| Crystal | System | Method | Remark | Result |
|---|---|---|---|---|
| aqueous cleavage of the Sn-O bond of Sn(OH)3-OIn(OH)2(H2O) (a cluster model of an oxide of In, Ga, Zn or Sn, such as IGZO or ITO) by H3PO4 | microsolvated by 3 extra waters, 1 mol/L etchant, metal binds the entering ligand first | ωB97M-V/C-PCM//B3LYP-D4 | this method missed its lab check; the metal has fewer neighbors than in many solids, so may react far more easily than its film; the metal may hold too few waters; ωB97M-V's barriers on metals are below measured ones; forms with a further bridge, which can be much lower, were left out | Gibbs free energy barrier at 25 °C (largest rise from the reactants or any preceding minimum) 67.1 kJ/mol; log10 of the Eyring rate constant per bond (s⁻¹) at 25 °C and 1 M etchant 1.0 |
| neutral aqueous hydrolysis of In(OH)F(H2O)–OIn(OH)2(H2O) (a cluster mimicking In2O3) at the In–O bond | microsolvated by 3 additional waters, hydrolysis in pure water | r2SCAN-D4/SMD//B3LYP-D4 | this method missed its lab check; the metal has fewer neighbors than in many solids, so may react far more easily than its film; the metal may hold too few waters; ωB97M-V's barriers on metals are below measured ones; forms with a further bridge, which can be much lower, were left out | Gibbs free energy barrier at 25 °C (largest rise from the reactants or any preceding minimum) 44.0 kJ/mol; log10 of the reaction rate per bond in 1/s from the Eyring equation for pure water at 25 °C 5.1 |
| neutral aqueous hydrolysis of Ge(SiH3)F2–SiH3 (a cluster mimicking SiGe) at the Ge–Si bond | neat H₂O, 3 added explicit H₂O, associative route other than the lowest-lying one located | PBE0-D3(BJ)/SMD//B3LYP-D4 | this method missed its lab check; ωB97M-V's barriers for Ge and SiGe are far above those from measured etch rates | Gibbs free energy barrier at 25 °C (largest rise from the reactants or any preceding minimum) 156.2 kJ/mol |
| the aqueous cleavage of the Sn-O bond of Sn(OH)2F-OSn(OH)3 (a cluster model of SnO2) by OH⁻ | 3 further explicit waters, etchant at 1 mol/L, hydrolysis | r2SCAN-D4/SMD//B3LYP-D4 | this method missed its lab check; the metal has fewer neighbors than in many solids, so may react far more easily than its film; the metal may hold too few waters; ωB97M-V's barriers on metals are below measured ones; forms with a further bridge, which can be much lower, were left out | Gibbs free energy barrier at 25 °C (largest rise from the reactants or any preceding minimum) 44.3 kJ/mol; log10 of the Eyring rate constant per bond (s⁻¹) at 25 °C and 1 M etchant 5.0 |
| aqueous cleavage of the B-N bond of B(OH)2-NHBH2 (a cluster model of boron nitride) by acid hydrolysis with H3O⁺ | plus 3 explicit H2O, etchant conc. 1 M, proceeding associatively | ωB97M-V/SMD//B3LYP-D4 | this method missed its lab check; probably too high, as the hydronium must stay beside the bond | Gibbs free energy barrier at 25 °C (largest rise from the reactants or any preceding minimum) 103.4 kJ/mol; log10 of the Eyring rate constant per bond (s⁻¹) at 25 °C and 1 M etchant -5.3; base-10 logarithm of the second-order rate constant per bond in L/(mol·s) from the Eyring equation at 25 °C and infinite dilution -5.3 |
| the aqueous cleavage of the Si-H bond of SiH(SiH3)2-H (a cluster model of silicon) by water (helped by ethylenediamine) | 3 further explicit waters, etchant at 1 mol/L, associative path | PBE0-D3(BJ)/SMD//B3LYP-D4 | this method missed its lab check | Gibbs free energy barrier at 25 °C (largest rise from the reactants or any preceding minimum) 72.8 kJ/mol; log10 of the Eyring rate constant per bond (s⁻¹) at 25 °C and 1 M etchant 0.0 |
| aqueous cleavage of the Si-N bond of Si(SiH3)(NH2)2-NHSiH3 (a cluster model of silicon-rich nitride) by HF2⁻ | plus 3 explicit H2O, etchant conc. 1 M, proceeding associatively | r2SCAN-D4/SMD//B3LYP-D4 | this method missed its lab check; probably overstates the barrier, as another protonated group would leave first; ωB97M-V's Si-N barriers are far below those from measured etch rates | Gibbs free energy barrier at 25 °C (largest rise from the reactants or any preceding minimum) 70.1 kJ/mol; log10 of the Eyring rate constant per bond (s⁻¹) at 25 °C and 1 M etchant 0.5 |
| neutral aqueous hydrolysis of Hf(OH)2F–OHf(OH)3 (a cluster mimicking HfO2) at the Hf–O bond | microsolvated by 3 additional waters, hydrolysis in pure water | LC-ωPBE-D3(BJ)/SMD//B3LYP-D4 | this method missed its lab check; the metal has fewer neighbors than in many solids, so may react far more easily than its film; the metal may hold too few waters; ωB97M-V's barriers on metals are below measured ones; forms with a further bridge, which can be much lower, were left out | Gibbs free energy barrier at 25 °C (largest rise from the reactants or any preceding minimum) 58.2 kJ/mol; log10 of the reaction rate per bond in 1/s from the Eyring equation for pure water at 25 °C 2.6 |
| Si–N bond-breaking reaction of Si(OH)3-N(SiH3)2 (a cluster representing silicon nitride) with HF and HCl in water | associative reaction path, 1 M etchant as a preformed complex, 3 added explicit waters | ωB97M-V/SMD//B3LYP-D4 | this method missed its lab check; ωB97M-V's Si-N barriers are far below those from measured etch rates | Gibbs free energy barrier at 25 °C (largest rise from the reactants or any preceding minimum) 50.0 kJ/mol; log10 of the per-bond transition state theory rate in s⁻¹ at 25 °C with 1 M preformed etchant complex 4.0 |
| oxidation of the Ge–Ge bond in the germanium cluster model Ge(GeH3)2F–GeH3 by peracetic acid in aqueous solution | 3 extra explicit waters, c(etchant) = 1 mol/L, oxidation in one step | PBE0-D3(BJ)/SMD//B3LYP-D4 | this method missed its lab check; ωB97M-V's barriers for Ge and SiGe are far above those from measured etch rates | Gibbs free energy barrier at 25 °C (largest rise from the reactants or any preceding minimum) 114.4 kJ/mol; log10 of the Eyring rate constant per bond (s⁻¹) at 25 °C and 1 M etchant -7.2 |
| aqueous cleavage of the Si-Si bond of SiH(OH)-SiH2 in the ring SiH(OH)(SiH2)3 (a cluster model of amorphous silicon) by OH⁻ | 3 added explicit waters, c(etchant) = 1 mol/L, direct no-adduct path instead of the lowest path located | DLPNO-CCSD(T)/CBS//B3LYP-D4 plus ωB97M-V/SMD solvation | this method missed its lab check | Gibbs free energy barrier at 25 °C (largest rise from the reactants or any preceding minimum) 70.9 kJ/mol |
| the aqueous cleavage of the Ge-H bond of Ge(SiH3)2F-H (a cluster model of SiGe) by OH⁻ | 3 further explicit waters, etchant at 1 mol/L, associative path | ωB97M-V/C-PCM//B3LYP-D4 | this method missed its lab check; ωB97M-V's barriers for Ge and SiGe are far above those from measured etch rates | Gibbs free energy barrier at 25 °C (largest rise from the reactants or any preceding minimum) 100.0 kJ/mol; log10 of the Eyring rate constant per bond (s⁻¹) at 25 °C and 1 M etchant -4.7 |
| aqueous cleavage of the Si-Sb bond of SiH2(OH)-SbH2 (a cluster model of antimony-doped silicon) by water | model with 3 extra explicit waters, reacting directly in pure water without forming an adduct | ωB97M-V/SMD//B3LYP-D4 | this method missed its lab check | Gibbs free energy barrier at 25 °C (largest rise from the reactants or any preceding minimum) 62.2 kJ/mol; log10 of the reaction rate per bond in 1/s from the Eyring equation for pure water at 25 °C 1.9 |
| acid hydrolysis of the Si-O bond in Si(OH)3-OH by aqueous H3O⁺ | 3 additional explicit water molecules, 1 M etchant, associative pathway, not the lowest path found | ωB97M-V/C-PCM//B3LYP-D4 | this method missed its lab check; probably too high, as the hydronium must stay beside the bond | Gibbs free energy barrier at 25 °C (largest rise from the reactants or any preceding minimum) 76.7 kJ/mol |
| Ge–O bond cleavage in GeF3-OGe(OH)3 (a cluster model of GeO2) by HCl in aqueous solution | reactants plus 3 explicit H2O, preformed etchant complex conc. 1 M, associative mechanism, alt. to lowest path found | ωB97M-V/SMD//B3LYP-D4 | this method missed its lab check; rough, as a constrained structure stands in for a saddle | Gibbs free energy barrier at 25 °C (largest rise from the reactants or any preceding minimum) 24.8 kJ/mol |
| the aqueous oxidation of the Si-Si bond of Si(SiH3)(OH)2-SiH3 (a cluster model of silicon) by peracetic acid with HF | 3 further explicit waters, etchant at 1 mol/L, its parts already together, multistep oxidation | ωB97M-V/C-PCM//B3LYP-D4 | this method missed its lab check | Gibbs free energy barrier at 25 °C (largest rise from the reactants or any preceding minimum) 83.3 kJ/mol; log10 of the per-bond transition state theory rate in s⁻¹ at 25 °C with 1 M preformed etchant complex -1.8 |